Calculated properties

| Crystal | Symmetry | Method | Remark | Undoped Seebeck coefficient (300 K) [μV/K] | Undoped Seebeck coefficient (600 K) [μV/K] | Undoped Seebeck coefficient (900 K) [μV/K] |
|---|---|---|---|---|---|---|
| Cu2ZrTeS2 | C2/m | r2SCAN + spin-orbit coupling | The undoped crystal's own electrons and holes change the coefficient by 10 μV/K or more up to 10¹⁹ per cm³ at 600 K and up to 10¹⁹ at 900 K, and the second set's often at heavier doping and lower temperature too. Those values hang on the gap, and on giving electrons and holes the same relaxation time. r2SCAN usually makes a gap too narrow. HSE06 gives these bands a gap of 0.65 eV | 240 | 148 | 116 |